First-principles data

HSE06+D3(BJ) gives V_O near the a-HfO$_2$/1L-WS$_2$ interface (3.2 Å into the amorphous HfO2 from interface 1, total charge 0, reaction: among the atoms of the O vacancy + H2, a step that breaks Hf-H and forms Hf-H) (remark: one path at one site in one model; not checked against measurements) a relative energy of the final state (zero: separated neutral site and H$_2$ gas molecule) of -1.84 eV. RPBE gives O vacancy in the vicinity of the a-HfO$_2$/a-La$_2$O$_3$ interface (0.5 Å into the amorphous La2O3 from interface 1, total charge 0, reaction: the O vacancy + H2 → 2 H on its cations) (remark: one path at one site in one model; the H2 is bound to the site; not checked against measurements) a relative energy of the final state (zero: separated neutral site and H$_2$ gas molecule) of -1.54 eV. r²SCAN+rVV10 gives missing O atom near the interface of amorphous HfO$_2$ with amorphous SiO$_2$, atomistic model 2 (1.2 Å into the amorphous SiO2 from interface 1, total charge 0, reaction: Si-Si + H2 → Si-H + H-Si) (remark: one path at one site in one model; an end point may not be fully relaxed; may include a change elsewhere in the stack; the products have a lower arrangement; not checked against measurements) a relative energy of the final state (zero: separated neutral site and H$_2$ gas molecule) of 0.32 eV. HISS predicts that O vacancy in the vicinity of the a-SiO$_2$/a-La$_2$O$_3$ interface (2.4 Å into the amorphous La2O3 from interface 1, total charge 0, reaction: the O vacancy + H2 → 2 H on its cations) (remark: one path at one site in one model; a lower spin state wasn't relaxed; not checked against measurements) has a relative energy of the final state (zero: separated neutral site and H$_2$ gas molecule) of -1.60 eV.